Calculated properties

1. cerium-doped HfO$_{2}$, monoclinic P21/c polymorph, 12.5% cation-site doping, epitaxial constraint: polar phase (111), biaxial strain 0%, orientation of lowest energy for this phase, 1 SQS, Hf$_{28}$Ce$_{4}$O$_{64}$: r2SCAN+rVV10 (remark: not checked against measurements; the monoclinic phase is strongly distorted) total energy difference with respect to the Pca2_1 ferroelectric film 44.3 meV per formula unit
2. tetragonal (P42/nmc) phase of ZrO$_{2}$ doped with Zn on 3.12% of cation sites, with 1.56% of the O sites vacant for charge compensation, epitaxial constraint: polar phase (001), biaxial strain -2%, orientation of lowest energy for this phase, 1 SQS, Zr$_{31}$ZnO$_{63}$: DFT (r2SCAN) (remark: the same calculation in r2SCAN+rVV10 missed its lab check) total energy difference with respect to the Pca2_1 ferroelectric film 10.1 meV per formula unit
3. antipolar orthorhombic (Pbca) Hf0.5Zr0.5O2, clamped to the polar phase's (101) plane at +1% biaxial strain, in its own lowest orientation, one quasi-random Hf16Zr16O64 cell: DFT (r2SCAN) (remark: not checked against measurements) total energy difference with respect to the Pca2_1 ferroelectric film -8.3 meV per formula unit
4. Ba-doped polar orthorhombic Hf$_{0.5}$Zr$_{0.5}$O$_{2}$ (Pca2₁) with Ba on 3.12% of cation sites and charge-compensating vacancies on 1.56% of O sites, epitaxial constraint: polar phase (001), biaxial strain +2%, orientation of lowest energy for this phase, 1 SQS, Zr$_{16}$Hf$_{15}$BaO$_{63}$: DFT (r2SCAN) (remark: not checked against measurements) total energy difference with respect to the Pca2_1 ferroelectric film -15.5 meV per formula unit
5. polar orthorhombic (Pca21) HfO2 with La on 12.5% of the cation sites and compensating vacancies on 3.12% of the O sites, clamped to the polar phase's (001) plane at 0% biaxial strain, in its own lowest orientation, one quasi-random Hf28La4O62 cell: HSE06 on r2SCAN+rVV10 geometries (remark: not checked against measurements) total energy difference with respect to the Pca2_1 ferroelectric film 0.0 meV per formula unit
6. Sr-doped antipolar orthorhombic Pbca Hf$_{0.5}$Zr$_{0.5}$O$_{2}$ with 3.12% Sr on the cation sites and 1.56% charge-compensating O vacancies on the O sites, epitaxial constraint: polar phase (111), biaxial strain +2%, orientation of lowest energy for this phase, 1 SQS, Zr$_{16}$Hf$_{15}$SrO$_{63}$: DFT (PBEsol) (remark: not checked against measurements) total energy difference with respect to the Pca2_1 ferroelectric film -4.2 meV per formula unit
7. P21/c monoclinic phase of Hf$_{0.5}$Zr$_{0.5}$O$_{2}$ with Ba dopants at 6.25% of cation sites and charge-neutralizing O vacancies at 3.12% of sites, epitaxial constraint: polar phase (111), biaxial strain 0%, orientation of lowest energy for this phase, 1 SQS, Hf$_{15}$Zr$_{15}$Ba$_{2}$O$_{62}$: HSE06 on r2SCAN+rVV10 geometries (remark: not checked against measurements) total energy difference with respect to the Pca2_1 ferroelectric film 34.8 meV per formula unit
8. polar orthorhombic (Pca21) HfO2 with Gd on 6.25% of the cation sites and compensating vacancies on 1.56% of the O sites, clamped to the polar phase's (111) plane at +3% biaxial strain, in its own lowest orientation, one quasi-random Hf30Gd2O63 cell: DFT (PBEsol) (remark: not checked against measurements) total energy difference with respect to the Pca2_1 ferroelectric film 0.0 meV per formula unit